r2SCAN meta-GGA predicts that TiTa2HfO8 in P2/m (at 7.5 GPa) has a density of states within about 0.4 eV of the Fermi level of 0.297 states/eV per atom, a spin polarisation near the Fermi level of 64.82 % and a largest spin moment on one atom of 0.865 μB. r2SCAN+D3(BJ) gives TaMo3Se6Te2 in Cm (-1% uniaxial strain along [100]) a density of states within about 0.4 eV of the Fermi level of 0.353 states/eV per atom, an energy relative to the unstrained cell of 0.278 meV/atom and a uniaxial stress, positive in tension of -0.502 GPa. r2SCAN meta-GGA predicts that NiScNS in P4/mmm (remark: doubtful: a missing or small moment may come from starting with too little spin, or none) has a density of states within about 0.4 eV of the Fermi level of 0.409 states/eV per atom. v2-sregTM gives Nb2TaTi3GeSi2 in Amm2 a density of states within about 0.4 eV of the Fermi level of 0.766 states/eV per atom. DFT (PBEsol) gives Ni5Co6Ir in Cmmm (uniaxially strained by +4.5% along [001]) (remark: doubtful: it relaxed to a cell whose proportions differ from the given one's by over 8%) a density of states within about 0.4 eV of the Fermi level of 1.207 states/eV per atom, a spin polarisation near the Fermi level of -50.48 %, a largest spin moment on one atom of 1.735 μB, an energy relative to the unstrained cell of 14.69 meV/atom and a uniaxial stress, positive in tension of 10.16 GPa. WC gives CoRuTa2 in P4/mmm (at 4 GPa) a density of states within about 0.4 eV of the Fermi level of 0.925 states/eV per atom and a largest spin moment on one atom of 1.142 μB. WC gives MnPd in P4/mmm a density of states within about 0.4 eV of the Fermi level of 0.544 states/eV per atom and a largest spin moment on one atom of 3.577 μB. In experiments on MnPd (CuAuI type, P4/mmm), the ordered moment is 4.4 μB (for Mn, 298 K, neutron diffraction). DFT (PBEsol) predicts that Ni9CoPt2 in P4/mmm has a density of states within about 0.4 eV of the Fermi level of 1.448 states/eV per atom, a spin polarisation near the Fermi level of -56.64 % and a largest spin moment on one atom of 1.791 μB. r2SCAN-L gives Cu9Pd2Pt in P4/mmm a density of states within about 0.4 eV of the Fermi level of 0.408 states/eV per atom. DFT (PBEsol) predicts that Mn6S3SeTe2 in Cm has a density of states within about 0.4 eV of the Fermi level of 0.635 states/eV per atom, a spin polarisation near the Fermi level of -56.99 % and a largest spin moment on one atom of 4.135 μB. optB88-vdW gives Cu14MnGe in P4/mmm a density of states within about 0.4 eV of the Fermi level of 0.389 states/eV per atom, a spin polarisation near the Fermi level of -19.30 % and a largest spin moment on one atom of 3.580 μB. DFT (PBEsol) predicts that Pd4Ni4PtFeCo2 in P1 has a density of states within about 0.4 eV of the Fermi level of 1.219 states/eV per atom, a spin polarisation near the Fermi level of -67.09 % and a largest spin moment on one atom of 3.074 μB. DFT-LDA gives Al7Ag2Y3 in R-3m a density of states within about 0.4 eV of the Fermi level of 0.379 states/eV per atom. SCAN+rVV10 gives Si8Ge3C3Sn2 in Pm (at 4.5 GPa) a density of states within about 0.4 eV of the Fermi level of 0.103 states/eV per atom. r2SCAN-L predicts that WMoN2 in P-6m2 has a density of states within about 0.4 eV of the Fermi level of 0.581 states/eV per atom. r2SCAN+rVV10 predicts that Cr4NbTa11 in Pm-3m has a density of states within about 0.4 eV of the Fermi level of 1.187 states/eV per atom.